DFT results

HSE predicts that O substituting for F (O(F)) in PtAgF6 (R-3, rhombohedral) (substitution level 1/24) has a density of states within about 0.4 eV of the Fermi energy of 0.325 states/eV per atom.

r²SCAN-L predicts that neutral antisite Nb on the Ta sublattice (Nb(Ta)) in TaNbC2 (P4/nmm, tetragonal) (periodic cell with 32 atoms) has a density of states within about 0.4 eV of the Fermi energy of 0.346 states/eV per atom.

GGA-PBEsol gives Al substituting for Si (Al(Si)) (site 5 of 8) in GeSi4C2 (Cm, monoclinic) (substitution level 1/24) a density of states within about 0.4 eV of the Fermi energy of 0.236 states/eV per atom.

HSE03 gives a neutral Sn-site vacancy (V(Sn)) (site 3 of 3) in La4PdSn3 (Pmm2, orthorhombic) (periodic cell with 32 atoms) a density of states within about 0.4 eV of the Fermi energy of 0.759 states/eV per atom.

HSE gives a neutral Pd-site vacancy (V(Pd)) in Pd2Au5Ag (Pbam, orthorhombic) (periodic cell with 32 atoms) a density of states within about 0.4 eV of the Fermi energy of 0.234 states/eV per atom.

SOGGA11 gives Cu substituting for Au (Cu(Au)) (site 2 of 2) in Sr5Au2Ag (Fmmm, orthorhombic) (substitution level 1/8) a density of states within about 0.4 eV of the Fermi energy of 0.714 states/eV per atom.

AM05 gives Ge7C (Pmm2) a density of states within about 0.4 eV of the Fermi energy of 0.090 states/eV per atom.

rev-vdW-DF2 predicts that Cl substituting for O (Cl(O)) (site 3 of 3) in KBa3Nb4O12 (P4/mmm, tetragonal) (substitution level 1/24) has a density of states within about 0.4 eV of the Fermi energy of 0.251 states/eV per atom.

SG4 predicts that Pt substituting for Cu (Pt(Cu)) in Pd5CuIn2 (Pbam, orthorhombic) (substitution level 1/4) has a density of states within about 0.4 eV of the Fermi energy of 0.587 states/eV per atom.

GGA-PBEsol predicts that a neutral Pt-site vacancy (V(Pt)) in PtPd9Zn2 (P4/mmm, tetragonal) (periodic cell with 48 atoms) has a density of states within about 0.4 eV of the Fermi energy of 1.042 states/eV per atom.

HSE gives W substituting for Ta (site 2 of 2) in HfTaNbC3 (P4mm) (1 in 8) a density of states within about 0.4 eV of the Fermi energy of 0.240 states/eV per atom.

TM gives Cu substituting for Ni in YNiSi (I41md) (1 in 10) a density of states within about 0.4 eV of the Fermi energy of 0.698 states/eV per atom.

GFN1-xTB (tight binding) gives Ag substituting for Sn (Ag(Sn)) in SnTiNb2S8 (C2, monoclinic) (substitution level 1/4) a density of states within about 0.4 eV of the Fermi energy of 0.869 states/eV per atom.

HSE gives a neutral In-site vacancy (V(In)) in Zr2TiIn (P4/mmm, tetragonal) (periodic cell with 32 atoms) a density of states within about 0.4 eV of the Fermi energy of 0.847 states/eV per atom.

rVV10 gives a neutral Cl-site vacancy (V(Cl)) in TcF2Cl2 (Cmmm, orthorhombic) (periodic cell with 30 atoms) a density of states within about 0.4 eV of the Fermi energy of 0.969 states/eV per atom.

HSE predicts that Si substituting for C (Si(C)) (next to 6 V) in Ta2Nb2V3C7 (R-3m, rhombohedral) (14.3% Si doping) has a density of states within about 0.4 eV of the Fermi energy of 0.408 states/eV per atom.